Task: estimate the DFT (r2SCAN) result for TlAlK2I6 [R3].
Answer: conduction-band effective mass 0.53 m₀

Task: estimate the DFT (r2SCAN) result for TaAg3Se2Te2 [Cmm2].
Answer: conduction-band effective mass 1.02 m₀

Task: estimate the TM result for Bi4S5Te [C2/m] (remark: doubtful).
Answer: conduction-band effective mass 0.18 m₀

Task: estimate the hybrid DFT (HSE06) result for PbGa2HgCl4 [C2/m].
Answer: conduction-band effective mass 0.42 m₀

Task: estimate the DFT (r2SCAN) result for KTlS [P3m1].
Answer: conduction-band effective mass 0.30 m₀

Task: estimate the DFT-PBEsol result for Mg2In2IBr3Cl2 [Fmmm].
Answer: conduction-band effective mass 0.29 m₀

Q: What does DFT (r2SCAN) give for MgCaSe2 [R3m]?
A: The conduction-band effective mass is 0.80 m₀.

Q: What does HSE06+D3(BJ) give for ZnCdN4F4 [C2/m]?
A: The conduction-band effective mass is 0.79 m₀.

Q: What does MGGAC give for W2InScN6 [Pm]?
A: The conduction-band effective mass is 0.97 m₀.

Q: What does hybrid DFT (HSE06) give for Cu2Y2Zn2As3P [Cm] (remark: doubtful)?
A: The conduction-band effective mass is 0.35 m₀.

Q: What does DFT-PBEsol give for Rb2I2BrCl [Cm] (1 + 1 superlattice)?
A: The conduction-band effective mass is 0.70 m₀.

Task: estimate the DFT (r2SCAN) result for AlInZnSe4 [I-4].
Answer: conduction-band effective mass 0.18 m₀